Calculated properties

HZO (space group P21), palladium in an interstitial position, atomically ordered alloy by DD-RSH-CAM -> distance from the Pd atom to its nearest neighbour, O (charge +4) 1.93 Å, distance from the Pd atom to its nearest neighbour, O (charge +2) 1.94 Å, distance from the Pd atom to its nearest neighbour, O (charge +1) 2.05 Å, distance from the Pd atom to its nearest neighbour, O (charge 0) 2.15 Å, distance from the Pd atom to its nearest neighbour, Zr (charge -3) 2.38 Å, distance from the Pd atom to its nearest neighbour, Zr (charge -4) 2.35 Å
bare InP(110) surface, etch step (*Br)(*P)InBr2 → the surface without it + InBr3(g) (InBr3 leaving; once the site has reacted with 3 Br2), periodic surface cell, 1.47 nm² in area by rev-vdW-DF2//r²SCAN+rVV10 (remark: not checked against measurements; it's only for a move to another site; the saddle may be that of another motion) -> activation barrier 0.54 eV, reverse barrier (from an intermediate) 1.22 eV, overall barrier (largest rise from any state to a later one, desorption included) 1.99 eV
the reaction AlHCl2* → AlCl2* + H* on Al/Cu-terminated θ-CuAl2(101) by rev-vdW-DF2 -> Al-H distance in the transition state (breaking bond) 2.58 Å, magnitude of the transition state's imaginary frequency (rigid slab) 206 cm-1, net Bader charge on the adsorbate in the transition state -0.29 e, zero-point correction to the forward barrier -0.06 eV
van der Waals homobilayer of CaI2 (twist angle θ = 0°, AbC BcA stacking), bottom-up stacking notation, uppercase anions by r²SCAN+rVV10 -> interlayer spacing between the facing atomic planes 3.500 Å, interlayer shear mode of rigid layers 11.7 cm-1, interlayer breathing mode of rigid layers 23.8 cm-1
reactant complex of the gas-phase protolysis Ir(Me-amd)(CO)2 + HCl → IrCl(CO)2 + HMe-amd, singlet; HMe-amd: N,N'-dimethylacetamidine, Me-amd: N,N'-dimethylacetamidinate by PW6B95-D3(BJ)//ωB97X-D3(BJ) (remark: not checked against measurements) -> enthalpy at 298 K relative to the separated reactants -30.1 kJ/mol
Al_Sn in free-standing monolayer SnO by HSE06 (remark: the same atoms are lower as another defect; such values missed their lab check) -> transition level above valence band (0/-1) 2.77 eV, transition level below conduction band (0/-1) 1.22 eV, transition level relative to the vacuum level (0/-1) -3.33 eV
a layer of atomic O on the Si/Ti-terminated C54-TiSi2(131) surface, axes a < b < c, 5.4 O atoms/nm² by RPBE on rescaled rev-vdW-DF2 geometries (remark: the same calculation in rev-vdW-DF2 missed its lab check on pure metals) -> mean adsorption energy per O atom (O taken from gaseous H2O minus H2, negative if exothermic) -1.31 eV
gaseous ZrF3(NMe2), name: (dimethylamido)trifluorozirconium by G0W0@ωB97X-D3(BJ)//ωB97X-D3(BJ) (remark: not checked against measurements) -> binding energy of occupied level 7 (counted from the highest, with levels of like energy grouped) 14.8 eV, binding energy of occupied level 8 (counted from the highest, with levels of like energy grouped) 15.1 eV, binding energy of occupied level 9 (counted from the highest, with levels of like energy grouped) 15.6 eV, binding energy of occupied level 10 (counted from the highest, with levels of like energy grouped) 16.0 eV, binding energy of occupied level 11 (counted from the highest, with levels of like energy grouped) 16.3 eV, binding energy of occupied level 12 (counted from the highest, with levels of like energy grouped) 20.6 eV
α-cristobalite SiO2(101) surface with 4.9 single silanol groups per nm², loss peak (mostly the O-H stretch of OH bonded to Si) in the infrared difference spectrum (after less before, reacting groups only, field normal to the surface, 20 cm-1 line width) of the step O-Hf(C5H5)(OH)2* + H2O → O-Hf(OH)3* + CpH (earlier: HfCp(NMe2)3 binds at O-H and loses NMe2 as HNMe2, then H2O replaces the grafted group's NMe2 with OH, releasing HNMe2 (twice)), computational cell 1.6 nm² in area by r²SCAN+rVV10 (remark: such values missed their lab check in r2SCAN+rVV10; the product may have lower forms) -> harmonic wavenumber 3777 cm-1
SiH3N(CH3)2 adsorbed on Si-terminated NbSi2(10-12) precovered with 6.5 Br per nm², 1.53 nm² cell by rev-vdW-DF2 (remark: a rough estimate, and no saddle; the path's top lies elsewhere) -> energy to press the molecule through the layer, relative to the gas 0.60 eV
molybdenum monocarbide (space group P-6m2), tungsten diffusion by exchange with a vacancy, Mo-site substitutional–vacancy pair, vacancy also on the Mo site by RPBE on r²SCAN geometries (remark: not checked against measurements; activation energies built on it missed their lab check) -> migration barrier (within the (001) plane) 3.30 eV, upper bound on the migration barrier (in all three dimensions) 3.31 eV, top of the highest hop in which the guest moves (above the lowest guest-vacancy pair) 3.30 eV
amorphous oxide with a metal composition of In:Ga:Zn = 3:1:1, Ga atom (neighbours O at 1.88, 1.96, 1.96 and 2.01 Å; H at 1.66 Å; nearest metal In at 2.95 Å; 1.66 Å from the defect) at an O vacancy with one H 2.8 Å away (charge -1; as H on metal; the missing O was bonded to 3 In and 1 Ga; the metals nearest to the vacant site are Ga at 1.4 Å, In at 2.0 Å, In at 2.5 Å, In at 3.6 Å and Ga at 3.9 Å) by r²SCAN ΔSCF (remark: not checked against measurements; a learned potential made the glass; metals trap two of the electrons, and in HSE06 such forms are almost never as stable as charge +1; without the cell's charged background, about 0.2 eV higher per unit of positive charge) -> core-level Ga 2p binding-energy shift (relative to its element's mean in the defect-free film) -0.23 eV